Simulation summary

DFT (r2SCAN) predicts that Cr₃Ga₄ (C2/m) has a states at the Fermi level per eV per atom of its element (Cr 3d) of 0.53, a states at the Fermi level per eV per atom of its element (Ga 4s) of 0.066 and a states at the Fermi level per eV per atom of its element (Ga 4p) of 0.17.

r2SCAN+U+rVV10 gives Rb₄MnBr₇ (C2/m) a volume of 36.0 Å³ per atom.

DFT (r2SCAN) predicts that NiRu₄Ga₅ (P4/mmm) has a mean interband ε2 from 800 to 2500 nm of 20.

r2SCAN+rVV10 shifted to the HSE06 gap gives C13H12MnN8 (P-1) a refractive index at 589 nm (at 43° from a) of 1.61, a refractive index at 589 nm (at 46° from b) of 2.12 and a refractive index at 589 nm (at 49° from b) of 2.23.

hybrid DFT (HSE06) gives Mg₄MnO₅ (C2/m) a calculated band gap of 4.12 eV.

r2SCAN+rVV10 shifted to the HSE06 gap gives C14H15FN2O2S (P-1) a refractive index at 589 nm (at 48° from c) of 1.72, a refractive index at 589 nm (at 49° from b) of 1.85 and a refractive index at 589 nm (at 22° from a) of 1.92.

hybrid DFT (HSE06) gives CmTaO₄ (C2/c) a calculated band gap of 5.42 eV.

DFT (r2SCAN) predicts that MnGa₄ (Im3̄m) has an elastic constant (C11) of 168 GPa, an elastic constant (C12) of 49.1 GPa and an elastic constant (C44) of 71.6 GPa.